{"compound": "SiO2(101) (α-cristobalite, 4.9 single silanols/nm²)", "system": "band of the Hf-O stretch of OH bonded to Hf (mixed with the bend of OH bonded to Hf; one mode per cell) at the reacting site after the step Hf-O-H* + SiMe3(NMe2) → Hf-O-SiMe3* + HNMe2 (earlier: HfCl4 binds at O-H and loses Cl as HCl, then H2O replaces the grafted group's Cl with OH, releasing HCl (three times)), 1.6 nm² cell", "method": "r²SCAN+rVV10", "remark": "not checked against measurements; the product may have lower forms", "infrared intensity (per cell, field normal to the surface) [km/mol]": 1.2}